Calculated properties

bare W(110), MoO2Cl2 adsorbed on a full inhibitor layer of 3-hexyne (bound by hexyne → C6H9* + ½ H2; 3.4 per nm²), 1.48 nm² cell by r2SCAN+rVV10 → minimum Cl(molecule)–H(inhibitor) distance 2.88 Å, height of the precursor's Mo relative to the undisturbed layer's topmost non-H atom 2.3 Å, net QTAIM (Bader) charge of the adsorbed species -0.34 e